At the DFT (LDA) level, a neutral interstitial oxygen atom in Ti2SbS (space group R3m, no. 160) (supercell size: 52 atoms, reference: pure elements) (remark: doubtful: it includes the strain energy of another functional's geometry) shows a defect formation energy of -2.56 eV. At the optB88-vdW level, Cs2PdHgCl6(100) surface (space group I4/mmm, no. 139) (slab thickness = 3.7 Å) shows a computed band gap Eg of 1.59 eV. At the DFT-r2SCAN level, Ca3Cu2Mn2Sb4 (space group P-3m1) shows an average DOS within approximately ±0.4 eV of the Fermi level of 0.187 states/eV per atom and a maximum site-projected spin moment of 4.334 μB. At the HSEsol level, gallium at the silicon position in Fe2Al3Si (space group Fd-3m, no. 227) (1 of 4 replaced) shows an average DOS within approximately ±0.4 eV of the Fermi level of 0.307 states/eV per atom. At the DFT-PBEsol level, Ba8Rh3Ag (space group R-3m, no. 166) shows an average DOS within approximately ±0.4 eV of the Fermi level of 0.613 states/eV per atom. According to SevenNet-l3i5 (machine-learned potential), rhenium at the tantalum position in L12 TaCo3 (space group Pm-3m, no. 221) (1 of 8 replaced) has a substitution energy E_sub of 1.36 eV. At the DFT-r2SCAN level, nickel at the zinc position in SrPtZn (space group P-6m2, no. 187) (1 of 8 replaced) shows an average DOS within approximately ±0.4 eV of the Fermi level of 0.440 states/eV per atom. At the DFT-PBEsol level, the (11-20) surface of CsNaPH (space group P3m1) (20.3 Å film) shows a surface energy per unit area of 0.35 J/m2. At the vdW-DF2 level, a neutral nitrogen vacancy in VNCl4 (space group P-1, no. 2) (supercell size: 36 atoms, reference: pure elements) (remark: doubtful: it includes the strain energy of another functional's geometry) shows a defect formation energy of -1.50 eV. According to r2SCAN+SOC, the (110) surface of Nb4VC5 (space group C2/m) (11.8 Å film) has a work function of 3.55 eV. According to DFT (LDA), chromium at the niobium position in 2H-niobium(IV) selenide (1 of 8 replaced) has an average DOS within approximately ±0.4 eV of the Fermi level of 0.653 states/eV per atom, a spin polarization near EF of -9.71 %, a net magnetic moment of the simulation cell (spin only) of 2.215 μB and a maximum site-projected spin moment of 1.918 μB. According to vdW-DF3-opt2, CdHg2Te3 (space group Pmm2, no. 25) has a computed occupied-unoccupied gap of 0.000 eV. At the DFT-r2SCAN level, germanium at the aluminum position in Ga2AlAsSe3 (space group Cm, no. 8) (1 of 6 replaced) shows a unit-cell edge length a of 13.07 Å, a b-axis lattice constant of 3.926 Å, a unit-cell edge length c of 6.824 Å, an average bond length at the dopant site (4 nearest neighbors) of 2.540 Å and an atomic volume change ΔΩ/Ω0 of 0.543 %. According to DFT (LDA), Pt4Ni4Ga(100) surface (space group I4/mmm, no. 139) (slab thickness = 7.8 Å) (remark: doubtful) has a net magnetic moment μ of 0.24 Bohr magnetons per atom. According to DFT-HSE06, Si substituting for C in Ag2CO3 (space group P21/m) (1 in 6) (remark: doubtful: it includes the strain energy of another functional's geometry) has a substitution energy E_sub of -3.20 eV. According to DFT-PBEsol, arsenic at the silicon position (site 3 of 3) in PtPdSi (space group Pm, no. 6) (1 of 12 replaced) has a substitution energy E_sub of 1.57 eV. At the vdW-DF-C09 level, SrMg4Ag2(001) surface (space group P42/mnm, no. 136) (slab thickness = 11.4 Å) (remark: doubtful) shows an average DOS within approximately ±0.2 eV of the Fermi level of 0.475 states/eV per atom. According to DFT (LDA), Cl substituting for S (1-fold site) in PbN2S2 (space group P212121) (1 in 16) (remark: doubtful: the cell isn't fully relaxed) has a substitution energy E_sub of 0.69 eV. At the PBEsol+D3(BJ) level, antimony at the zinc position (next to 2 Br and 2 Cl) in Zn2Cl3Br (space group Pmm2, no. 25) (1 of 8 replaced) (remark: doubtful: it includes the strain energy of another functional's geometry) shows a substitution energy E_sub of 2.63 eV. At the DFT-r2SCAN level, a neutral molybdenum vacancy (site 1 of 3) in Ta4WMo5 (space group P4/mmm, no. 123) (simulation box of 40 atoms) shows a mean radial shift ⟨Δr⟩ of the defect's first neighbours (negative if inward) of -0.019 Å and a maximum displacement of a host atom from its unrelaxed position of 0.025 Å. According to DFT-r2SCAN, the (100) surface of TaCo4Ga3 (space group I4/mmm) (6.1 Å film) has a net magnetic moment μ of 0.36 Bohr magnetons per atom. At the N12 level, Ni6AuAg3In2 (space group P3m1, no. 156) shows a computed band gap Eg of 0.00 eV. At the rev-vdW-DF2 level, SrMo15 (space group R-3m, no. 166) (dopants on mutually distant sites) (remark: doubtful: it includes the strain energy of another functional's geometry) shows a binding energy Eb of the defect pair (negative for attraction) of 0.204 eV. At the vdW-DF2 level, NiCu2Sn4(010) surface (space group C2/m, no. 12) (slab thickness = 8.2 Å) shows a work function of 4.42 eV. According to MS0, a (010) slab of AgIn5 (thickness ≈ 13 Å, Cd substituted for the outermost In) has a work function of 4.09 eV. At the DFT-HSE06 level, gallium at the tungsten position (site 1 of 2) in monoclinic tungstic oxide (space group P21/c, no. 14) (1 of 8 replaced) shows a computed occupied-unoccupied gap of 1.453 eV, a net magnetic moment of the simulation cell (spin only) of 3 μB and a maximum site-projected spin moment of 0.806 μB. According to DFT-HSE06, RbLi2BiCl6(11-20) surface (space group R-3, no. 148) (slab thickness = 9.9 Å) has a conduction band minimum below the vacuum level of 3.28 eV. At the r2SCAN+rVV10 level, a neutral Pd vacancy in a sheet of PdCl2 (36-atom cell) shows a conduction band minimum below the vacuum level of 6.26 eV. According to BLYP, magnesium at the cobalt position in Ca3ScCoO6 (space group R-3c, no. 167) (1 of 4 replaced) (remark: doubtful: it includes the strain energy of another functional's geometry) has a substitution energy E_sub of -2.83 eV. According to DFT-HSE06, fluorine at the oxygen position in Ba2RuFeO6 (space group Fm-3m, no. 225) (1 of 24 replaced) (remark: not the ground state; doubtful: it includes the strain energy of another functional's geometry) has a substitution energy E_sub of -1.61 eV. At the DFT-r2SCAN level, a neutral Ti-on-W antisite (next to 4 Ta, 3 Ti and 1 W) in TiTaW2 (space group P-3m1) (36-atom cell, from the pure elements) shows a defect formation energy of 0.22 eV. At the MACE-MPA-0+D3(BJ) (machine-learned potential) level, Ba2ZnSn (space group Fm-3m, no. 225) shows a volume of 35.0 A^3/atom.